SrZnCr₂O₈ [#148] by r2SCAN -> average Bader volume of Sr 17.4 Å^3, average Bader volume of Zn 8.5 Å^3, average Bader volume of Cr 7.0 Å^3, average Bader volume of O 13.7 Å^3
CoNiPt₄ [#123] by r2SCAN -> average Bader volume of Co 9.7 Å^3, average Bader volume of Ni 9.6 Å^3, average Bader volume of Pt 16.1 Å^3
TaNi₄Cu [#216] by r2SCAN -> average Bader volume of Ta 13.4 Å^3, average Bader volume of Ni 11.2 Å^3, average Bader volume of Cu 12.0 Å^3
Nd₃B₂N₄ [#71] by r2SCAN -> average Bader volume of Nd 17.3 Å^3, average Bader volume of B 5.3 Å^3, average Bader volume of N 14.6 Å^3